First-principles data

formula	space group	system	functional	remark	result
TaRuCoGa	F-43m	+2% biaxial strain in the (111) plane, other dimensions held	PBEsol	-	orbital moment of the most magnetic element 0.041 μB; energy relative to the unstrained cell 17.30 meV/atom; mean in-plane stress, positive in tension 10.01 GPa
Y2IrCo	No. 123	-	PBEsol	-	orbital moment of the most magnetic element 0.039 μB
CoNi3	No. 139	-	PBEsol	-	orbital moment of the most magnetic element 0.078 μB; shear modulus (Hill average) 117.9 GPa; Young's modulus (Hill average) 302.8 GPa; elastic constant C11 327.6 GPa; elastic constant C12 189.1 GPa; elastic constant C13 185.1 GPa
AgMnSe2	R3m	-	LDA	doubtful: it relaxed to a cell whose proportions differ from the given one's by over 8%	orbital moment of the most magnetic element 0.055 μB
FeCoAl2	No. 123	-	PBEsol	-	orbital moment of the most magnetic element 0.044 μB
CoPd	No. 156	-	PBEsol	-	orbital moment of the most magnetic element 0.096 μB
MnRuGe	P63/mmc	on the lattice of MnCoGe	r2SCAN	doubtful	orbital moment of the most magnetic element 0.013 μB
Cr3Co	Pm-3n	-0.8% uniaxial strain along [001]	r2SCAN	doubtful	orbital moment of the most magnetic element 0.062 μB; energy relative to the unstrained cell 1.059 meV/atom; uniaxial stress, positive in tension -3.715 GPa
MnS2	P-3m1	+3.6% biaxial strain in the (0001) plane, other dimensions held	rev-vdW-DF2	-	orbital moment of the most magnetic element 0.002 μB; energy relative to the unstrained cell 17.76 meV/atom; mean in-plane stress, positive in tension 4.907 GPa
CoAg	No. 166	biaxially strained by +1.6% in the (0001) plane, cell otherwise fixed	LDA	-	orbital moment of the most magnetic element 0.096 μB; energy relative to the unstrained cell 8.830 meV/atom; mean in-plane stress, positive in tension 6.380 GPa
CoIr3	No. 139	at the lattice parameters of CoPt3	LDA	-	orbital moment of the most magnetic element 0.004 μB
LaCo	No. 194	(0001) plane strained biaxially by -1%	PBEsol	-	orbital moment of the most magnetic element 0.028 μB; energy relative to the unstrained cell 1.982 meV/atom; mean in-plane stress, positive in tension -1.246 GPa